Simulation summary

compound & space group & case & method & volume [Å³/atom] \\
\hline
RuCo & Pm & +1.5% biaxial strain in the (001) plane & DFT-PBEsol & 12 \\
ordered Zr0.5Ti0.5N & P4/mmm & +1% [001] uniaxial strain & DFT-PBEsol & 11 \\
VSi5C6 & P-4m2 & - & PET-OMAD-S (machine-learned potential) & 11 \\
ZrTaSiN & R3m & - & DFT (LDA) & 14 \\
K2ZrMoSe6 & P4/mmm & pressure: 6 GPa & PET-OMAD-S (machine-learned potential) & 24 \\
YCo2Ge2 & I4/mmm & - & DFT-PBEsol & 15 \\
Cd5ZnS6 & Cm & - & DFT (r2SCAN) & 24 \\
Zr2NbWC4 & C2/m & -2.4% uniaxial strain along [100] & PET-OMat-S (machine-learned potential) & 12 \\
Ga3AlN2P2 & Cm & -2.4% [010] uniaxial strain & PET-OMat-S (machine-learned potential) & 16 \\
In2B5P2Sb5 & Cm & - & PET-OMat-S (machine-learned potential) & 20 \\
MoS3 (molybdenum trisulfide) & Pm-3m & - & PET-OMAD-S (machine-learned potential) & 25 \\
ordered Ga0.5Al0.5P & R3m & - & GFN1-xTB (tight binding) & 22 \\